First-principles data

Crystal	Space group	Functional	Result
Sr2RuO4	I4_1/acd	r2SCAN	Ru 4d electron count per atom (filled states) 5.9; band center ε_4d − E_F of occupied Ru states -3.96 eV; O 2p electron count per atom (filled states) 5.1; band center ε_2p − E_F of occupied O states -3.84 eV
Ca2Zn5Al	Cmcm	r2SCAN	Zn 3d electron count per atom (filled states) 10; band center ε_3d − E_F of occupied Zn states -7.42 eV; Al 3p electron count per atom (filled states) 3.3; band center ε_3p − E_F of occupied Al states -1.85 eV
C26H24N2O10S2Zn	P-1	r2SCAN+rVV10	C 2p electron count per atom (filled states) 2.7; occupied C 2p band center relative to the valence band maximum -5.07 eV; O 2p electron count per atom (filled states) 4.7; occupied O 2p band center relative to the valence band maximum -3.38 eV; S 3p electron count per atom (filled states) 2.7; occupied S 3p band center relative to the valence band maximum -4.37 eV
Sc3NiIr2Al3	P-62m	r2SCAN	Sc 3d electron count per atom (filled states) 1.8; band center ε_3d − E_F of occupied Sc states -2.52 eV; Ni 3d electron count per atom (filled states) 8.9; band center ε_3d − E_F of occupied Ni states -2.29 eV; Ir 5d electron count per atom (filled states) 8.2; band center ε_5d − E_F of occupied Ir states -2.96 eV
GeRuTe	P21/c	r2SCAN	Te 5s electron count per atom (filled states) 1.7; occupied Te 5s band center relative to the valence band maximum -11.69 eV; Te 5p electron count per atom (filled states) 3.9; occupied Te 5p band center relative to the valence band maximum -3.56 eV
La2Zn5Si	Cmcm	r2SCAN	Si 3p electron count per atom (filled states) 3.5; band center ε_3p − E_F of occupied Si states -2.19 eV
Sr4CaTa3O12	Im-3m	r2SCAN	Ta 5d electron count per atom (filled states) 2.5; band center ε_5d − E_F of occupied Ta states -7.31 eV; O 2p electron count per atom (filled states) 5.1; band center ε_2p − E_F of occupied O states -6.08 eV
Sc3IrO7	C222_1	r2SCAN	Sc 3d electron count per atom (filled states) 1.1; occupied Sc 3d band center relative to the valence band maximum -3.34 eV; Ir 5d electron count per atom (filled states) 6.3; occupied Ir 5d band center relative to the valence band maximum -4.31 eV; O 2p electron count per atom (filled states) 4.9; occupied O 2p band center relative to the valence band maximum -3.28 eV
PdZn3	I4/mmm	r2SCAN	Pd 4d electron count per atom (filled states) 9.6; band center ε_4d − E_F of occupied Pd states -3.53 eV; Zn 3d electron count per atom (filled states) 10; band center ε_3d − E_F of occupied Zn states -7.70 eV
La2Pt4Sn3Ge	P-4m2	r2SCAN	La 5d electron count per atom (filled states) 2.1; band center ε_5d − E_F of occupied La states -2.51 eV; La 4f electron count per atom (filled states) 0.2; band center ε_4f − E_F of occupied La states -1.92 eV; Pt 5d electron count per atom (filled states) 9.0; band center ε_5d − E_F of occupied Pt states -3.60 eV
Ba5Te4I	Immm	r2SCAN+rVV10	I 5p electron count per atom (filled states) 5.7; band center ε_5p − E_F of occupied I states -5.63 eV
CaSc4Cu5	P4/mmm	r2SCAN	Sc 3d electron count per atom (filled states) 2.0; band center ε_3d − E_F of occupied Sc states -1.88 eV; Cu 3d electron count per atom (filled states) 9.7; band center ε_3d − E_F of occupied Cu states -3.28 eV
Ca6AlCr3Si6O24	C2/c	r2SCAN+U	O 2p electron count per atom (filled states) 5.2; occupied O 2p band center relative to the valence band maximum -3.23 eV
In(NO3)3·5H2O	C2/c	r2SCAN+rVV10	H 1s electron count per atom (filled states) 0.4; occupied H 1s band center relative to the valence band maximum -7.26 eV; O 2p electron count per atom (filled states) 4.7; occupied O 2p band center relative to the valence band maximum -3.36 eV
Y2CuSn	P2_1/m	r2SCAN	Y 4d electron count per atom (filled states) 2.0; band center ε_4d − E_F of occupied Y states -1.79 eV; Cu 3d electron count per atom (filled states) 9.7; band center ε_3d − E_F of occupied Cu states -3.13 eV; Sn 5s electron count per atom (filled states) 1.4; band center ε_5s − E_F of occupied Sn states -7.69 eV
SrBi4Cu3O12	Im-3	r2SCAN+U	O 2p electron count per atom (filled states) 5.0; band center ε_2p − E_F of occupied O states -3.66 eV
Ni2GaAl4	R-3m	r2SCAN	Ni 3d electron count per atom (filled states) 8.9; band center ε_3d − E_F of occupied Ni states -2.42 eV; Ga 4s electron count per atom (filled states) 1.1; band center ε_4s − E_F of occupied Ga states -6.43 eV; Ga 4p electron count per atom (filled states) 2.2; band center ε_4p − E_F of occupied Ga states -3.03 eV
Ag2HgTcF8	P2/m	r2SCAN	Ag 4d electron count per atom (filled states) 9.9; occupied Ag 4d band center relative to the valence band maximum -0.99 eV; Hg 5d electron count per atom (filled states) 9.8; occupied Hg 5d band center relative to the valence band maximum -5.86 eV; Tc 4d electron count per atom (filled states) 4.5; occupied Tc 4d band center relative to the valence band maximum -3.57 eV
Sc3Hf3NbN8	R-3m	r2SCAN	N 2p electron count per atom (filled states) 4.2; band center ε_2p − E_F of occupied N states -4.45 eV
RhBi	Pnma	r2SCAN	Rh 4d electron count per atom (filled states) 8.5; band center ε_4d − E_F of occupied Rh states -2.47 eV; Bi 6s electron count per atom (filled states) 1.7; band center ε_6s − E_F of occupied Bi states -11.64 eV; Bi 6p electron count per atom (filled states) 3.1; band center ε_6p − E_F of occupied Bi states -3.86 eV
C8H30N4O24Sc2	P-1	r2SCAN+rVV10	C 2p electron count per atom (filled states) 2.8; occupied C 2p band center relative to the valence band maximum -4.95 eV; O 2p electron count per atom (filled states) 4.7; occupied O 2p band center relative to the valence band maximum -3.37 eV
KSr2NpCl8	P2/m	r2SCAN+U	K 3p electron count per atom (filled states) 6.0; occupied K 3p band center relative to the valence band maximum -12.65 eV; Np 6d electron count per atom (filled states) 1.6; Np 5f electron count per atom (filled states) 4.2; occupied Np 5f band center relative to the valence band maximum -0.28 eV; Cl 3p electron count per atom (filled states) 5.6
Sc6RhAg	I4/mmm	r2SCAN	Sc 3d electron count per atom (filled states) 1.8; band center ε_3d − E_F of occupied Sc states -1.24 eV; Rh 4d electron count per atom (filled states) 8.5; band center ε_4d − E_F of occupied Rh states -2.64 eV; Ag 4d electron count per atom (filled states) 9.7; band center ε_4d − E_F of occupied Ag states -5.71 eV
Y3NiPt2In3	P-62m	r2SCAN	Y 4d electron count per atom (filled states) 2.1; band center ε_4d − E_F of occupied Y states -2.57 eV; Ni 3d electron count per atom (filled states) 8.9; band center ε_3d − E_F of occupied Ni states -1.59 eV; Pt 5d electron count per atom (filled states) 9.0; band center ε_5d − E_F of occupied Pt states -3.43 eV
HfRhSi	Pnma	r2SCAN	Hf 5d electron count per atom (filled states) 3.1; band center ε_5d − E_F of occupied Hf states -2.67 eV; Rh 4d electron count per atom (filled states) 8.3; band center ε_4d − E_F of occupied Rh states -3.33 eV; Si 3p electron count per atom (filled states) 3.0; band center ε_3p − E_F of occupied Si states -3.76 eV
Sc2Pt3Si5	Ibam	r2SCAN	Sc 3d electron count per atom (filled states) 1.9; band center ε_3d − E_F of occupied Sc states -2.52 eV; Pt 5d electron count per atom (filled states) 8.9; band center ε_5d − E_F of occupied Pt states -5.31 eV; Si 3p electron count per atom (filled states) 2.9; band center ε_3p − E_F of occupied Si states -4.86 eV
MnNiCuAl	F-43m	r2SCAN	Mn 3d electron count per atom (filled states) 5.6; band center ε_3d − E_F of occupied Mn states -3.00 eV; Ni 3d electron count per atom (filled states) 8.9; band center ε_3d − E_F of occupied Ni states -2.14 eV; Cu 3d electron count per atom (filled states) 9.7; band center ε_3d − E_F of occupied Cu states -3.76 eV
Ta6Rh5Ir	Immm	r2SCAN	Ta 5d electron count per atom (filled states) 3.9; band center ε_5d − E_F of occupied Ta states -2.70 eV; Rh 4d electron count per atom (filled states) 8.2; band center ε_4d − E_F of occupied Rh states -3.14 eV; Ir 5d electron count per atom (filled states) 7.9; band center ε_5d − E_F of occupied Ir states -3.50 eV
Cu2NiSn	P4/mmm	r2SCAN	Cu 3d electron count per atom (filled states) 9.8; band center ε_3d − E_F of occupied Cu states -3.35 eV; Ni 3d electron count per atom (filled states) 9.0; band center ε_3d − E_F of occupied Ni states -1.77 eV; Sn 5s electron count per atom (filled states) 1.5; band center ε_5s − E_F of occupied Sn states -8.46 eV
LaAg2BiO2S2	P4mm	r2SCAN	Ag 4d electron count per atom (filled states) 9.8; occupied Ag 4d band center relative to the valence band maximum -3.47 eV; La 5d electron count per atom (filled states) 1.2; occupied La 5d band center relative to the valence band maximum -3.28 eV; La 4f electron count per atom (filled states) 0.2; occupied La 4f band center relative to the valence band maximum -2.39 eV
Ba3Ag4Ga4	Immm	r2SCAN	Ba 5p electron count per atom (filled states) 6.0; band center ε_5p − E_F of occupied Ba states -13.78 eV; Ag 4d electron count per atom (filled states) 9.8; band center ε_4d − E_F of occupied Ag states -5.08 eV; Ga 4s electron count per atom (filled states) 1.6; band center ε_4s − E_F of occupied Ga states -5.89 eV
AuSb	P63/mmc	r2SCAN	Au 5d electron count per atom (filled states) 9.6; band center ε_5d − E_F of occupied Au states -5.18 eV; Sb 5s electron count per atom (filled states) 1.9; band center ε_5s − E_F of occupied Sb states -9.41 eV; Sb 5p electron count per atom (filled states) 3.4; band center ε_5p − E_F of occupied Sb states -3.60 eV